Calculated properties

Formula  Symmetry  System  Functional  Remark  Result
ordered FeSi4As1.5P2.5  P1  -  r2SCAN+rVV10  doubtful: it includes the strain energy of another functional's geometry  formation energy -0.2 eV per atom
ordered Ba0.5Ca0.5ZnGa  P-3m1  -  DFT (PBEsol)  -  N(E) within ~0.4 eV of EF 0.522 states/eV per atom
Zr3In  P63/mmc  thallium-on-indium substitution (Tl_In) (site 2 of 2), substituted fraction x = 1/8  HSE06 hybrid DFT  -  N(E) within ~0.4 eV of EF 0.682 states/eV per atom
La2AgSi2  C2/m  (010) surface, 6.6 Å film  r2SCAN meta-GGA  -  work function 3.3 eV